First-principles data

Ag2Sc3AsTe4 (R-3m, No. 166) was studied in r2SCAN+rVV10, where its ΔH_f equals -1.05 eV atom⁻¹.
GdTaRu2 (Fm-3m, No. 225) was studied in r²SCAN, where its ΔH_f equals -0.27 eV atom⁻¹.
Within PBEsol, Ti6PtPb (Pm-3, No. 200) is found to have a ΔH_f of -0.38 eV atom⁻¹.
Within r²SCAN, SrIn4O6 (Cmcm, No. 63) is found to have a ΔH_f of -1.73 eV atom⁻¹.
Within r2SCAN+rVV10, Ga2S3 (Imm2) is found to have a ΔH_f of -0.81 eV atom⁻¹. In experiments on Ga2S3 (Cc), the formation enthalpy is -122.8 kcal/mol (298 K).
Within r²SCAN, Sr4NiCu3 (P-6m2, No. 187) is found to have a ΔH_f of -0.06 eV atom⁻¹.
Within PBEsol, Pd4Ag3Zn (R-3m) is found to have a ΔH_f of -0.16 eV atom⁻¹.
CaRh2Sb2 (P4/nmm, No. 129) was studied in r²SCAN, where its ΔH_f equals -0.74 eV atom⁻¹.
Ir3In3Ge4 (Im-3m) was studied in r²SCAN, where its ΔH_f equals -0.33 eV atom⁻¹.
Lu2CrSbO7 (C2/c, No. 15) was studied in r2SCAN+U, where its ΔH_f equals -2.94 eV atom⁻¹.
MgGa2GeN4 (Cmc21, No. 36) was studied in r2SCAN+rVV10, where its ΔH_f equals -0.71 eV atom⁻¹.
Within r²SCAN, Mg4FeS5 (R-3m, No. 166) is found to have a ΔH_f of -1.40 eV atom⁻¹.